DFT results

| Compound | System | Method | Remark | Shortest bond from adsorbate W to surface Ta [Å] |
|---|---|---|---|---|
| W(CO)6 adsorbed on bare Ta(110) | coverage 0.81 per nm², intact | rev-vdW-DF2 | at best metastable, as a reacted form is lower in r2SCAN+rVV10 | 2.81 |